HSE06 predicts that Si occupying one C site near the interface between (1-100)-oriented 4H-SiC and its SiO2 overlayer (1.0 Å into the 4H-SiC from interface 2, at a site bonded to 4 Si, Fermi level at the VBM of 4H-SiC, against Si and graphite) (remark: one site in one model; not checked against measurements) has a formation energy (q = +1) of 3.43 eV and a formation energy (q = 0) of 3.87 eV. r²SCAN gives Si substituting for Ga at the As core of the Lomer edge dislocation in As1 Ga1 (No. 216) (Burgers vector 1/2⟨110⟩, line along ⟨110⟩, glide plane (001), core structure: 5/7 ring, one defect per 16.0 Å of line) (remark: the crystal between the cell's cores is strongly sheared) a shortest interatomic distance to Si at the core in charge state +1 of 2.32 angstrom, a Löwdin atomic charge of Si at the dislocation core (defect charge state +1) of 0.40 e, a separation between the most favourable binding site and the centre of the dislocation core in charge state +1 of 5.6 angstrom and an excess Voronoi volume of its most stable site in the clean dislocation core, for charge state +1 of -8.6 %. CCSD(T)//ωB97X-D3(BJ) predicts that the reaction HfF4(C2H4)(g) + e⁻ → HfF4⁻(g) + C2H4(g) (remark: not checked against measurements) has a thermochemical threshold E_th(0 K) of -0.08 eV. r²SCAN predicts that an interstitial Mn impurity in carbon-doped silicon oxide (SiCOH) with 2 CH3 per 3 Si (cell average, taking the minimum-energy configuration from each cell) (remark: not checked against measurements; the glass is a bond-switching model) has a (+1/+2) defect level above the top of the valence band of 2.84 eV and a (0/+1) defect level above the top of the valence band of 3.09 eV. r²SCAN gives Ti on Hf's site in HfZrO4 (Pc) (net spin 1 μB at charge -1 and 2 μB at charge -2) (remark: the host also self-traps holes; such energies were too low in their lab check) a vertical emission energy for radiative hole capture at charge state -2 of 3.51 eV. BEEF-vdW on rescaled rev-vdW-DF2 geometries predicts that S substituting for one Si atom at a depth of 3.3 Å in Ni/Si-terminated NiSi(010) (indices refer to a cell with b < a < c) (remark: the same calculation in rev-vdW-DF2 missed its lab check on pure metals) has a substitution energy of S for Si (S referenced to gas-phase H2S minus H2, Si to solid Si) of 1.11 eV and an energy of segregation from the corresponding site 5.0 Å deep to this site (negative if favorable) of 0.03 eV. HSE06 on r²SCAN geometries gives an O atom (bonded to 2 Ga and 1 Zn; 3.28 Å from the defect) at an O vacancy (charge +2; the missing O was bonded to 2 Ga and 1 Zn; nearest metals Zn at 2.5 Å, Ga at 2.9 Å, Ga at 2.9 Å, Zn at 2.9 Å and Ga at 3.1 Å) in amorphous Ga-Zn-O with Ga:Zn = 1:1 (remark: such values missed their lab check; a learned potential made the glass; includes a lasting rearrangement of the glass; the sign means little, as η is near 1) a ¹⁷O quadrupolar coupling constant C_Q of -5.41 MHz. ωB97X-D3(BJ) predicts that the gas-phase abstraction Rh(EtCp)(cod) + OH → Rh(cyclo[C(CHCH3)CHCHCHCH])(cod) + H2O (cod: 1,5-cyclooctadiene) has an O–H internuclear separation for the new bond in the second-listed product of 0.96 angstrom, a Mayer bond order of the second product's new oxygen–hydrogen bond of 1.00 and a Hirshfeld atomic charge of O in the second reaction product of -0.33 e. r²SCAN gives a Zn atom (bonded to 4 O; 3.93 Å from the defect) at interstitial H (charge +1; as a hydroxyl; nearest metals Ga at 2.3 Å, Zn at 2.5 Å, Ga at 2.7 Å, In at 2.7 Å and Ga at 3.0 Å) in a-InGaZnO (In:Ga:Zn = 3:2:1) (remark: such values missed their lab check; a learned potential made the glass; the sign means little, as η is near 1) a zinc-67 quadrupolar coupling C_Q of -19.8 MHz and a quadrupolar asymmetry of 0.93. r²SCAN ΔSCF on r²SCAN+rVV10 geometries predicts that a C atom (bonded to H, C and 2 Co) of intact adsorbed dicobalt hexacarbonyl tert-butylacetylene on clean, distorted cubic TaN(100) surface (0.65 nm⁻² coverage) (remark: not checked against measurements; the thin slab distorts; the surface is metastable, as it has a lower form; a lower magnetic state wasn't used; partly dissociated, with a bond stretched by over 18%; the slab is probably too thin, so it may be 0.4 eV off) has a core-level C 1s binding-energy shift (relative to C bonded to H, C and 2 Co in gaseous CCTBA, after adding the adsorbate-free surface's work function) of -3.31 eV, an initial-state part of the C 1s shift (relative to C bonded to H, C and 2 Co in gaseous CCTBA, after adding the adsorbate-free surface's work function) of -1.38 eV and a final-state (screening) part of the C 1s shift (relative to C bonded to H, C and 2 Co in gaseous CCTBA, after adding the adsorbate-free surface's work function) of -1.93 eV. B2GP-PLYP-D3(BJ)//ωB97X-D3(BJ) gives the gas-phase dissociative ionization e⁻ + Hf(NMe2)3(SMe) → Hf(NMe2)3 + SMe⁺ (rearranged) + 2 e⁻ (remark: not checked against measurements) a thermochemical threshold E_th(0 K) of 12.09 eV. RPBE//rev-vdW-DF2 gives C2H2 on Al/Co-terminated CoAl(110) with 4.4 preadsorbed CO per nm² (0.91 nm² of surface per periodic cell) (remark: the same calculation in rev-vdW-DF2 missed its lab check on clean surfaces) an adsorbate binding energy (negative = attractive) of -2.21 eV and a coverage-induced change in adsorption energy from the clean surface (positive if weaker) of 0.10 eV.